Computed values

crystal  space group  system  method  remark  result
amorphous Ta2O5 with 4.7 OH per nm²  -  HfCl4 adsorbed on a full inhibitor layer of trimethoxy(propyl)silane (bound by Si(nPr)(OMe)3 + H* → SiC5H13O2* + CH4O; 1.6 per nm²), less one molecule per cell,, 1.27 nm² cell  ωB97M-V//r2SCAN+rVV10  not checked against measurements; one patch of a glass that a learned potential made; the slab has a lower form  molecular adsorption energy (negative if bound) -1.94 eV
solid Hf(C5H4SiMe3)(C7H7) (C5H4SiMe3 has SMILES C[Si](C)(C)c1cc[cH-]c1, C7H7 has SMILES C1=CC=C[CH-]C=C1)  -  molecular crystal, space group P21/c, 4 formula units per primitive cell, hypothetical packing copied from the Zr analogue  r2SCAN+rVV10//rev-vdW-DF2  the same calculation in rev-vdW-DF2 missed its lab check on differences between like compounds  electronic energy change on sublimation (no vibrational terms) 122.0 kJ/mol; Δ_subH at 298 K 116.4 kJ/mol
cleavage of the Ga–Sb bond by HCl in water for the GaCl2(H2O)-SbH2 cluster model of GaSb  -  3 further explicit waters, etchant at 1 mol/L, its parts already together, a path on which the metal first binds the new group  LC-ωPBE-D3(BJ)/SMD//B3LYP-D4  this method missed its lab check; includes the metal's uptake of water; the metal may hold too few waters  relative free energy of the product complex (PC) at 25 °C, with the sum of the isolated reactants set to zero -26.9 kJ/mol
Rh(PF3)3 adsorbed on Rh(111)  -  -  RPBE//rev-vdW-DF2  the same calculation in rev-vdW-DF2 missed its lab check; a bond is so stretched that an adsorbate may be little more than its pieces; some starts fell apart, so it may be short-lived  E_f (vs. Rh(s), HF(g), PH3(g), H2(g)) -4.77 eV
AlMe2Cl adsorbed on amorphous SiO2 with 4.1 F per nm²  -  coverage 0.69 per nm², intact  HSE06-D3//r2SCAN+rVV10  not checked against measurements; one small patch, and a learned potential made the glass; the surface is metastable, as it has a lower form; at best metastable, as a reacted form is lower in r2SCAN+rVV10  adsorption energy relative to half a free dimethylaluminium chloride molecule, [AlMe2Cl]2 -0.03 eV
gas-phase negative ion formation via e⁻ + CF2I → CFI⁻ + F  -  -  B2GP-PLYP-D3(BJ)//ωB97X-D3(BJ)  not checked against measurements  thermodynamic threshold (T = 0 K) 2.54 eV
aluminum (Al)  Fm-3m  decohesion at a (111) layer of lithium atoms substituting for aluminum, 3.63 Li per nm² or 1 per 4 primitive cells of the plane, neutral cell, cut between atomic planes 2.30 Å apart  r2SCAN  -  decohesion stress at 2.2 Å opening without atomic relaxation 2.27 GPa
wurtzite Al0.75Sc0.25N with Gd on 8.33% of the cation sites  -  stress-free, one quasi-random Al32Sc12Gd4N48 cell, uniform polarization reversal through the layered hexagonal structure  HSE06 on r2SCAN+rVV10 geometries  4f levels left out  calculated energy band gap (at the transition state) 2.70 eV
low-density a-InGaZnO4 (ρ = 4.75 g/cm³)  -  In atom (neighbours O at 2.07, 2.09, 2.09, 2.11 and 2.26 Å; nearest metal Ga at 3.34 Å; 2.65 Å from the defect) at interstitial H (charge +1; as a hydroxyl; nearest metals In at 2.5 Å, In at 2.5 Å, Zn at 2.6 Å, In at 2.7 Å and In at 2.7 Å)  r2SCAN  not checked against measurements; a learned potential made the glass; without the cell's charged background, about 0.2 eV higher per unit of positive charge; with the core hole its sign may differ  In 1s binding energy shift in the initial-state approximation, relative to the In mean in the pristine film 0.14 eV; initial-state ΔBE(In 1s) vs. the same atom without the defect 0.57 eV
isolated neutral P–Cr diatomic system  -  lowest electronic state found, relative to the separate atoms  scalar-relativistic ωB97M-V  not checked against measurements  interaction energy ΔE_int at 0.5 Å 761.7 eV; interaction energy ΔE_int at 0.6 Å 450.3 eV; interaction energy ΔE_int at 0.7 Å 282.4 eV; interaction energy ΔE_int at 0.8 Å 172.7 eV; interaction energy ΔE_int at 0.9 Å 104.0 eV; interaction energy ΔE_int at 1 Å 63.54 eV
clean Cu(111)  -  HfCl4 adsorbed on a full inhibitor layer of 2,2,6,6-tetramethyl-3,5-heptanedione (enol) (bound by Hthd → C11H19O2* + ½ H2; 1.3 per nm²), 1.48 nm² cell, gas at 10 Pa  transition-state theory on r2SCAN+rVV10  not checked against measurements; the inhibitors move aside, over an unknown barrier; with estimated vibrations  log10 θeq of the intact molecule at 250 °C, neglecting reactions -8.2
gaseous ReO2Br  -  name: bromodioxorhenium  ωB97M-V//ωB97X-D3(BJ)  -  Eel(S = 1) − Eel(S = 0) 0.33 eV